DFT results

* tetragonal Mo2 N1 (I4_1/amd), isolated 0.85 nm thick (100) slab, 4-layer slab at 300 K, current in the [010] direction: PBEsol on rescaled r2SCAN geometries (remark: not checked against measurements) ballistic conductance per width (Fermi level shifted by -0.2 eV) 8.83 G₀/nm, ballistic conductance per width (Fermi level shifted by -0.1 eV) 6.84 G₀/nm, ballistic conductance per width (Fermi level shifted by +0.1 eV) 6.67 G₀/nm, ballistic conductance per width (Fermi level shifted by +0.2 eV) 7.24 G₀/nm
* TiSi2 (Cmcm), free-standing 4.28 nm thick (010) film, 31 atomic layers, both faces Si-terminated and cut 1.99 Å above the next Ti layer, 300 K, current along [100]: r2SCAN meta-GGA (remark: not checked against measurements) ballistic conductance per width 20.6 G₀/nm, ballistic conductance per cross-sectional area 0.372 ×10¹⁵ S/m², ratio to the bulk's ballistic conductance per area 1.03, ratio to the bulk's conductivity (at the same constant relaxation time) 0.951